DFT results

When the CH<sub>3</sub>CCCCH* + O* → CH<sub>2</sub>CCCCH* + OH* step on the (110) surface of Mo is calculated with r²SCAN+rVV10//rev-vdW-DF2 (remark: the same calculation in rev-vdW-DF2 missed its lab check), the reaction barrier referenced to the separately adsorbed reactants is 1.65 eV.